Calculated properties

compound	case	functional	remark	⁶⁷Zn NMR quadrupolar coupling parameter C_Q [MHz]	η (EFG)
InGaZnO4 in the amorphous phase	Zn atom (neighbours O at 1.92, 1.98 and 2.14 Å; H at 1.64 Å; nearest metal Zn at 2.72 Å; 1.64 Å from the defect) at an O vacancy holding one H (charge -1; as H on metal; the missing O was bonded to 2 In, 1 Ga and 1 Zn; nearest metals In at 1.6 Å, In at 2.0 Å, Zn at 2.2 Å, Ga at 3.3 Å and Ga at 3.4 Å)	LAK on r2SCAN geometries	such values missed their lab check; a learned potential made the glass; metals trap two of the electrons, and in HSE06 such forms are almost never as stable as charge +1; the sign means little, as η is near 1	23.2	0.93